Calculated properties

Calculations on a (10-10) slab of trigonal RaSr2S3 (space group #164) (t_film = 11.3 Å) with PET-MAD-S 1.6 (machine-learned potential) yield a surface energy per unit area of 1.1 J/m^2.
Calculations on Ag substituting for Sn in chalcopyrite CdSnP2 (space group I-42d) (1 in 8) with DFT (PBEsol) (remark: doubtful) yield a substitution energy E_sub of 2.2 eV.
Calculations on a (11-20) slab of rhombohedral RuTlF6 (space group #166) (t_film = 11.5 Å) with HSE06 hybrid DFT yield an electron affinity (EA) of 6.8 eV.
With r2SCAN+D3(BJ)-ATM, we obtain for Li_Ge in monoclinic Ge2N2O (space group #8) (substitution level 1/12) a total spin moment per cell of 3 Bohr magnetons and a maximum local spin moment of 0.692 Bohr magnetons.
With DFT (PBEsol), we obtain for neutral Sn_Se (site 1 of 2) in monoclinic Sn5GeSe6 (space group #12) (supercell size: 36 atoms) (remark: doubtful: the moment doesn't fit the electron count, so bands are partly filled on this k-mesh) a total spin moment per cell of 0.607 Bohr magnetons and a maximum local spin moment of 0.064 Bohr magnetons.
With DFT (PBEsol), we obtain for a (101) slab of tetragonal K2MnCl4Br2 (space group #139) (t_film = 11.3 Å) a magnetization M of 0.3 μB per atom.
Calculations on trigonal Ta2WVS8 (space group #156) with r2SCAN+D3(BJ) yield an a-axis lattice constant of 3.251 Å and a c of 24.45 Å.
With HSE06 hybrid DFT, we obtain for orthorhombic SrZrSb2O8 (space group #65) (remark: doubtful: two programs disagree under PBEsol) a formation energy from the elements of -2.1 eV atom⁻¹.
With r2SCAN meta-GGA, we obtain for Mg2Zn4Se4STe (space group Cm) an average bond length from Se to its 4 closest atoms of 2.501 Å and an average bond length from S to its 4 closest atoms of 2.445 Å.
With OFR2, we obtain for cubic PuB12 (plutonium dodecaboride) (space group #225) a DOS near EF (about ±0.4 eV) of 0.191 states/eV per atom, a spin polarization near the Fermi level of -1.73 % and a maximum local spin moment of 4.216 Bohr magnetons.
Calculations on the (101) surface of VPt (space group P4/mmm) (6.6 Å film) with HSE06 hybrid DFT (remark: doubtful: it includes the strain energy of another functional's geometry) yield a surface energy per unit area of 2.6 J/m^2.
With r2SCAN meta-GGA, we obtain for neutral v_Zr (site 2 of 2) in rhombohedral Hf4Zr3C7 (space group #166) (supercell size: 42 atoms) an average outward breathing displacement of the defect's nearest neighbours of 0.129 Å and a largest atomic shift in the host crystal of 0.130 Å.
With r2SCAN meta-GGA, we obtain for hexagonal ordered SrAuP0.5As0.5 (space group #187) a calculated bandgap of 0.0 eV.
With r2SCAN meta-GGA, we obtain for Pb substituting for Al in In3AlPAs3 (space group Pm) (1 in 4) a calculated E_gap (HOMO-LUMO) of 0.000 eV.
Calculations on a (100) slab of tetragonal NbFeNi2 (space group #139) (t_film = 5.4 Å) with PBEsol+SOC yield an E_vac − EF of 4.5 eV.
With DFT (PBEsol), we obtain for Ge_In (site 2 of 2) in orthorhombic ordered In0.75Al0.25As0.5Sb0.5 (space group #38) (substitution level 1/12) (remark: doubtful) a substitution energy E_sub of 0.8 eV.
Calculations on a (11-20) slab of trigonal KMgSbCl6 (space group #149) (t_film = 10.0 Å) with HISS yield a calculated min. direct gap of 4.616 eV.
With HSE06 hybrid DFT, we obtain for rhombohedral KMgZn3Bi3 (space group #160) a calculated bandgap of 0.0 eV.
With mBEEF, we obtain for the (101) surface of YNi2Cu4 (space group I4/mmm) (7.6 Å film) a calculated bandgap of 0.0 eV.
Calculations on the (110) surface of CaY2Se4 (space group Imma) (5.8 Å film) with r2SCAN+rVV10 yield an electron affinity (EA) of 3.1 eV.
With rVV10, we obtain for a freestanding sheet of rhombohedral Te2As2S (space group #166) (N = 3 layers) an electron band mass of 0.08 m_e.
With AM05, we obtain for a (10-10) slab of trigonal BaLa2Se3 (space group #164) (t_film = 7.5 Å) an E_vac − EF of 2.3 eV.
With HSE06 hybrid DFT, we obtain for a (100) slab of tetragonal YGeS (space group #139) (t_film = 3.7 Å) a DOS near EF (about ±0.2 eV) of 0.457 states/eV per atom.
Calculations on a (100) slab of tetragonal Al2BAs3 (space group #119) (t_film = 9.4 Å) with r2SCAN meta-GGA yield an IP of 5.0 eV.